Calculated properties

strontium lanthanum hafnium oxide SrLa2HfO6 (space group R-3) by r²SCAN -> θ_D^el 373.5 K
iridium rhodium germanide IrRhGe4 (space group P4/mmm) by r²SCAN -> formation enthalpy -0.26 eV per atom
CdTiSeO6 (space group P-31c) by r²SCAN -> formation enthalpy -1.72 eV per atom
ordered In0.75Ga0.25P (space group R-3m), pressurized to 3 GPa by TASK (remark: doubtful) -> DOS within ~0.2 eV of E_F 0.416 states/eV per atom
barium aluminum hafnium oxide BaAl2Hf2O8 (space group P-3) by GGA-PBEsol -> θ_D^el 284.5 K
B7N5P2 (space group I-4m2) by PET-MAD-S 1.6 (machine-learned potential) -> bulk modulus B 266 GPa
AgMgInTe3 (space group Cm) by r²SCAN -> average distance from the Mg site to its 4 nearest neighbors 2.796 Å
Ca2Ni2Al intermetallic (space group Immm) by PBEsol+DMFT -> largest paramagnetic-state d-shell local moment at long times 0.033 μB, largest instantaneous d-shell magnetic moment 0.911 μB, ratio of the quasiparticle effective mass to the band mass 1.134